At the DFT-r2SCAN level, a (100) slab of beryllium cadmium selenide (BeCdSe2) (Pna21) (13.5 Å film) shows an E_vac − E_VBM of 6.1 eV. According to DFT-r2SCAN, a (11-20) slab of barium vanadium ruthenium oxide (BaVRuO6) (P312) (7.7 Å film) (remark: not the ground state) has an E_vac − E_VBM of 5.4 eV. At the HSEsol+SOC level, a two-dimensional (2D) nanosheet of W4MoS7Se3 (Cm) (2 layers) (remark: doubtful) shows an E_vac − E_VBM of 5.8 eV. At the DFT-HSE06 level, a (100) slab of TiSiO4 (P-421m) (4.4 Å film) shows an E_vac − E_VBM of 9.2 eV. According to TASK, a (100) thin film of K2CdSiTe4 (about 13 Å thick (on the ordered crystal's own axes), with S for the outermost Te) has an E_vac − E_VBM of 5.2 eV. At the TASK level, a sheet of CdI2 (P-3m1) (1 layer) shows an E_vac − E_VBM of 6.8 eV. At the LAK level, a (110) slab of cubic BAs (F-43m) (22.0 Å film) shows an E_vac − E_VBM of 5.3 eV. At the r²SCAN+D3(BJ)-ATM level, a two-dimensional (2D) nanosheet of Sn2Se3Te (Pmn21) (2 layers) (remark: doubtful) shows an E_vac − E_VBM of 5.4 eV.